Simulation summary

## gas-phase abstraction pathway from Ta(CH3O)5 + F to Ta(CH3O)4(HCHO) + HF
ωB97X-D3(BJ) results
C–H interatomic distance for the bond that reacts in the first reactant: 1.10 Å
Mayer bond order (MBO) of the reactive C–H bond in the first reactant: 0.96
first reactant's Hirshfeld charge on tantalum: 0.87 e
Hirshfeld charge of the reaction-site C atom in the first reactant: -0.03 e

## abstraction SiH(CH3)3(g) + CF3(g) → SiH(CH2)(CH3)2(g) + CHF3(g)
ωB97X-D3(BJ) results
r(C–H) for the bond formed in the second product: 1.10 Å
MBO of the newly formed C–H bond in product 2: 0.99
q_Hirshfeld(C) in product 2: 0.21 e

## the gas-phase oxidative addition Cu(acac) + CH4 → CuH(acac)(CH3), acac: acetylacetonate
ωB97X-D3(BJ) results
remark: a species has a lower, rearranged form; a species is a high-lying triplet, not what would really form
carbon–hydrogen distance across the broken bond in the product: 3.21 Å
Mayer's bond order for the ruptured carbon-hydrogen bond in the reaction product: 0.00
length of the new copper–carbon bond in the reaction product: 2.54 Å
Mayer bond order of the new Cu-C bond in the product: 0.19
length of the new copper–hydrogen bond in the reaction product: 1.51 Å
Mayer bond order of the new Cu-H bond in the product: 0.93

## bimolecular gas-phase abstraction [Cu(dmap)2] + H → [Cu(CH3N(CH3)CH2CH(CH2)O)(dmap)] + H2, dmap: 1-dimethylamino-2-propoxide
ωB97X-D3(BJ) results
C–H interatomic distance for the bond that reacts in the first reactant: 1.10 Å
Mayer bond order (MBO) of the reactive C–H bond in the first reactant: 0.96
first reactant's Hirshfeld charge on copper: 0.57 e
Hirshfeld charge of the reaction-site C atom in the first reactant: -0.13 e

## the reactant complex of the gas-phase abstraction Mo(PhMe)2 + CH3 → Mo(cyclo[C(CH2)CHCHCHCHCH])(PhMe) + CH4, doublet
ωB97X-D3(BJ) results
interatomic distance R(C-H) for the bond cleaved during the reaction: 1.10 Å
C-H MBO (bond broken on reaction): 0.96
d(C–H) for the bond formed by the reaction: 5.17 Å
C-H Mayer bond order (bond formed by the reaction): 0.00

## gas-phase abstraction Rh(EtCp)(cod) + H → Rh(cyclo[CH2CH2CHCHCH2CHCHCH])(EtCp) + H2, cod: 1,5-cyclooctadiene
ωB97X-D3(BJ) results
C–H interatomic distance for the bond that reacts in the first reactant: 1.10 Å
Mayer bond order (MBO) of the reactive C–H bond in the first reactant: 0.93
first reactant's Hirshfeld charge on rhodium: 0.35 e
Hirshfeld charge of the reaction-site C atom in the first reactant: -0.08 e

## product complex of the gas-phase abstraction Ru(chd)(CO)3 + O → Ru(cyclo[CH2CHCHCHCHCH])(CO)3 + OH, triplet; chd: 1,3-cyclohexadiene
ωB97X-V results
interatomic distance R(C-H) for the bond cleaved during the reaction: 6.08 Å
C-H MBO (bond broken on reaction): 0.00
d(O–H) for the bond formed by the reaction: 0.96 Å
O-H Mayer bond order (bond formed by the reaction): 0.97

## transition state for the gas-phase abstraction reaction Ga(CH3)3 + O → Ga(CH2)(CH3)2 + OH, along the triplet reaction coordinate
ωB97X-D3(BJ) results
r_C–H (breaking bond): 1.30 Å
Mayer bond order of the scissile carbon–hydrogen bond: 0.53
O-H distance (forming bond): 1.19 Å
Mayer bond order of the incipient O···H bond: 0.46

## the reactant complex of the gas-phase abstraction Rh(EtCp)(CO)2 + OH → Rh(cyclo[C(CH2CH2)CHCHCHCH])(CO)2 + H2O, doublet
ωB97X-D3(BJ) results
interatomic distance R(C-H) for the bond cleaved during the reaction: 1.10 Å
C-H MBO (bond broken on reaction): 0.97
d(O–H) for the bond formed by the reaction: 2.50 Å
O-H Mayer bond order (bond formed by the reaction): 0.00

## post-reactive complex in the gas-phase abstraction reaction of Ti(CH3)Cl3 with NH2 to give Ti(CH2)Cl3 and NH3, calculated as a doublet
ωB97X-D3(BJ) results
interatomic distance R(C-H) for the bond cleaved during the reaction: 2.92 Å
C-H MBO (bond broken on reaction): 0.00
d(N–H) for the bond formed by the reaction: 1.02 Å
N-H Mayer bond order (bond formed by the reaction): 0.97